Task: estimate the HSE06 result for Ce_{Al} in ordered In0.25Al0.75P (P-43m, no. 215) (chemically ordered alloy).
Answer: nearest-neighbor Ce-P distance (charge state 0) 2.75 Å and off-center distance of the Ce dopant, charge state 0 0.06 Å